Formula & Space group & System & Theory & Remark & Result & measured \\
\hline
Li$_2$Ti$_4$O$_9$ & #12 & - & r²SCANh & - & total (electronic + ionic) dielectric constant 17.2 & - \\
lanthanum oxybromide (LaOBr) & #129 & - & r²SCAN+rVV10 & - & ΔE$_f$ -3.34 eV/atom & - \\
Ba$_2$PtGa & #160 & - & rev-vdW-DF2 & - & mass per unit volume 6.06 g/cc; formation energy with respect to competing phases 24 meV per atom; total DOS at the Fermi energy 1.06 per eV per atom & - \\
Cu(NH$_3$)Cl & #199 & - & DFT-r2SCAN & - & magnetic moment 0.00 μB per atom & - \\
SrTa$_4$O$_{11}$ & #182 & - & the Bethe-Salpeter equation (on r²SCAN's bands) & - & BSE-calculated electron–hole binding energy of the lowest-lying spin-singlet exciton 0.685 eV; singlet–triplet exchange splitting of the lowest exciton 82.1 meV; f$_{osc}$ (first bright exciton, optimal polarization) 3.5 per nm³; total oscillator strength of the first bright excitonic transition 1.15 per nm³; offset above S$_1$ of the lowest singlet exciton that is not optically dark 0.000 meV; energy of the first bright exciton relative to the lowest singlet exciton 62 meV & - \\
pseudowollastonite-type strontium metasilicate & - & - & DFT-r2SCAN & - & maximum directional lattice thermal conductivity at 300 K from the Boltzmann transport equation with r2SCAN 3.71 W m⁻¹ K⁻¹ & - \\
BaLaCuSe$_3$ & #62 & - & DFT-HSE06 & - & computed direct band gap 1.98 eV; computed E$_{gap}$ with SO coupling 1.88 eV & - \\
KPd$_2$Pb$_2$ & #139 & - & DFT-r2SCAN & - & mass per unit volume 8.18 g/cc; formation energy with respect to competing phases 45 meV per atom; cohesive energy E$_c$ 3.23 eV/atom; total DOS at the Fermi energy 0.31 per eV per atom & - \\
Cu$_2$CdSnTe$_3$Se & #8 & - & r²SCAN+rVV10 & - & magnetic moment 0.00 μB per atom & - \\
Sc$_4$OsPt$_3$ (110) & #229 & - & DFT-r2SCAN & - & specific surface energy 1.59 J/m^2 & - \\
Li$_3$YMg$_4$ (110) & #123 & - & DFT-r2SCAN & - & work function φ 3.49 eV & - \\
Ni3Sn & P63/mmc & - & DFT-PBEsol & - & ΔE$_f$ -0.22 eV/atom & formation enthalpy = -93.8 kJ/mol (LT, 298 K) \\
schafarzikite-type NiSb$_2$O$_4$ & - & - & Boltzmann equation in the hybrid HSE06 & - & proportion of lattice thermal conductivity due to interband phonon tunnelling at 300 K (Boltzmann transport, HSE06) 10.16 %; phonon ⟨Γ/ω⟩ at 300 K (HSE06, BTE) 2.17 % & - \\
lithium metathiogermanate (Li$_2$GeS$_3$) & #9 & (100) slab & r²SCAN+rVV10 & may be polar & specific surface energy 0.70 J/m^2 & - \\
ε-iron monosilicide (210) & - & without spin polarization & DFT-PBEsol & - & specific surface energy 2.99 J/m^2 & - \\
LiCaP & Pnma & (111) surface & DFT-r2SCAN & - & specific surface energy 0.94 J/m^2 & - \\